formula; symmetry; system; method; result
GaCo4Mn2; Immm; -; r²SCAN; "max. atomic moment 3.12 μ_B; μ_0M_s 1.63 T; spin polarization ratio at the Fermi energy (absolute value) 18 %; energy of the lowest non-ferromagnetic order relative to the ferromagnetic state 12 meV per magnetic atom"
Re2Mo2H3; Pbam; -; r²SCAN; B_0 319 GPa
Zr4O; Cmce; -; r²SCAN; "volumetric mass density 6.59 g/cm³; decomposition energy (negative if stable) 13 meV per atom; E_coh 6.33 eV per atom; total DOS at the Fermi energy 0.60 per eV per atom"
GaScSiO5; C2/m; nonmagnetic calculation; r²SCAN; volume per atom 13.0 Å³/atom